Calculations on the gas-phase dissociative electron attachment e⁻ + SiMe2(iPr) → SiMe(iPr)⁻ + CH3 with B2GP-PLYP-D3(BJ)//ωB97X-D3(BJ) (remark: not checked against measurements) yield a thermodynamic energy threshold E_thr at 0 K of 2.16 eV.

With ωB97M-V/SMD//B3LYP-D4, we obtain for the aqueous reaction CH3C(O)OOH + GeH(GeH3)(SiH3)2 → CH3COOH + GeH(GeH3)(SiH3)(OSiH3) (undissociated molecules at 1 mol/L in pure water, no explicit solvent) (remark: checked against only a few measurements) a reaction Gibbs energy ΔrG at 25 °C of -416.0 kJ/mol and an electronic energy of reaction of -420.8 kJ/mol.

Calculations on TiCl₄ on TiN(111) terminated by a complete O layer in the following N positions, with H on one third of the O (intact molecule, surface coverage 1.08 nm^-2) with r2SCAN+rVV10 (remark: not checked against measurements; an idealized termination) yield an adsorption energy, negative when adsorption is favourable of -0.91 eV.

Calculations on a free-standing ZrO₂ slab (parent phase: polar orthorhombic Pca21, orientation: (111), cation layers: 5) (polar axis: c, adsorbate: O as peroxide, atoms added per face per cell: 4, cell area: 46 Å²) with r2SCAN+rVV10 (remark: not checked against measurements) yield an average bond length in cation layer 1 from the positive polar surface of 2.160 Å, an average bond length in cation layer 2 from the positive polar surface of 2.135 Å, an average bond length in cation layer 3 from the positive polar surface of 2.136 Å, an average bond length in cation layer 4 from the positive polar surface of 2.128 Å and an average bond length in cation layer 5 from the positive polar surface of 2.162 Å.